Calculated properties

r²SCAN gives an In atom (bonded to 6 O at 2.03 to 2.26 Å) in amorphous InGaZnO4 (defect-free, quenched sample 5) (remark: such values missed their lab check, which had only other elements; a learned potential made the glass) a quadrupole coupling constant C_Q of ¹¹⁵In of -206 MHz and a quadrupolar asymmetry of 0.56.